Q: What does MS1 give for Mg<sub>2</sub>Zn<sub>2</sub>SeTe<sub>3</sub> [#160]?
A: The hole eff. mass (directional harmonic avg.) is 0.302 m0.

Q: What does DFT (r2SCAN) give for Mg<sub>3</sub>HgS<sub>3</sub>Se [#160]?
A: The softest optical mode frequency at q = 0 (negative if unstable) is 27.27 1/cm, the average electronic part of the relative permittivity is 4.843 and the mean long-wavelength refractive index is 2.201.

Task: estimate the WC result for Ni<sub>2</sub>B [#140].
Answer: density of electronic states g(E) within roughly 0.2 eV on either side of the Fermi level 0.607 states/eV per atom

Task: estimate the DFT-PBEsol result for GaPdLaN [#129].
Answer: ρ(300 K) 27.2 uOhm cm

Q: What does DFT-PBEsol give for SnGaYAl [#47]?
A: The formation energy per atom is -0.51 eV/atom.

Task: estimate the PET-OMAD-S (machine-learned potential) result for WCa<sub>2</sub>Se<sub>5</sub> [#5] (remark: without LO-TO splitting).
Answer: top zone-centre optical mode 300 1/cm

Task: estimate the r²SCAN+rVV10 result for Ag2ZnGeS3Te [Cm].
Answer: calculated energy band gap 0.44 eV

Q: What does PET-MAD-S 1.6+D3(BJ) (machine-learned potential) give for AuAgBr<sub>2</sub>Cl<sub>2</sub> [#2] (-3% biaxial strain parallel to (001)) (remark: without LO-TO splitting)?
A: The top zone-centre optical mode is 335 1/cm.

Q: What does sX-LDA give for Al3PAs2 [P63mc] (-3% uniaxial strain along [1-100])?
A: The calculated energy band gap is 1.54 eV.

Q: What does DFT-PBEsol give for BaSr3Mg2As4 [Cm] (on the lattice of BaSr3Mg2P4) (remark: doubtful)?
A: The average electronic part of the relative permittivity is 9.258 and the mean long-wavelength refractive index is 3.043.

Q: What does DFT-PBEsol give for ordered Ge<sub>0.25</sub>Si<sub>0.75</sub> [#115] (at 6 GPa)?
A: The softest optical mode frequency at q = 0 (negative if unstable) is 91.55 1/cm.

Q: What does DFT-PBEsol give for In<sub>6</sub>PSb<sub>5</sub> [#21] (at 1.5 GPa)?
A: The softest optical mode frequency at q = 0 (negative if unstable) is 33.32 1/cm.